DFT results

According to LAK ΔSCF on r²SCAN geometries, a Hf atom (bonded to 1 F at 2.02 Å and 5 O at 2.02 to 2.19 Å; bonded to the added F; 3.1 Å into the monoclinic HfO2(010) from the electrode's outer plane) at F on O's site (1.6 Å into the monoclinic HfO2(010) from the electrode's outer plane) in a stack of monoclinic HfO2(010) between TiN(001) electrodes with 7.5 more O per nm² (remark: atoms' shifts narrowly missed their lab check; one small model of the interface; the frozen core made Hf's shifts 21% too large in test molecules) has a core-level Hf 4f binding-energy shift (relative to the same atom without the defect) of 0.45 eV.

At the HSE06 ΔSCF level, a Hf atom (bonded to 7 O at 2.04 to 2.28 Å; 6.4 Å into the orthorhombic HfO2 from the interface) in a stack of orthorhombic HfO2(100) on amorphous Al2O3 (remark: atoms' shifts narrowly missed their lab check; one small model of the interface; the frozen core made Hf's shifts 21% too large in test molecules) shows a core-level Hf 4f binding-energy shift (relative to the mean line inside the orthorhombic HfO2) of 0.02 eV.

At the r²SCAN ΔSCF level, N on O's site next to Si on Hf's site in monoclinic HfO2 (P21/c) (charge +3, on the O site with 3 Hf at 2.04 to 2.14 Å, atom: Hf with 6 O at 2.02 to 2.20 Å and 1 N at 2.55 Å, 2.2 Å from the defect) (remark: such values missed their lab check, which had only other elements; the frozen core may make Hf's shifts 10 to 20% too large) shows a core-level Hf 4f binding-energy shift (relative to the perfect crystal) of 0.75 eV, an initial-state part of the Hf 4f shift (relative to the perfect crystal) of 0.79 eV and a final-state (screening) part of the Hf 4f shift (relative to the perfect crystal) of -0.04 eV.

At the r²SCAN ΔSCF on HSE06 geometries level, a Hf atom (bonded to 6 O at 2.05 to 2.28 Å and 1 Si at 2.99 Å; 2.0 Å from the defect's centre; 1.4 Å into the orthorhombic Hf0.5Zr0.5O2 from the interface) at an O vacancy (charge 0; 0.3 Å into the orthorhombic Hf0.5Zr0.5O2 from the interface) in a stack of o-phase Hf<sub>0.5</sub>Zr<sub>0.5</sub>O<sub>2</sub>(100) on an amorphous SiO<sub>2</sub> layer (remark: atoms' shifts narrowly missed their lab check; one small model of the interface; the alloy is an ordered stand-in; the frozen core made Hf's shifts 21% too large in test molecules) shows a core-level Hf 4f binding-energy shift (relative to the mean line inside the orthorhombic Hf0.5Zr0.5O2 without the defect) of -0.01 eV.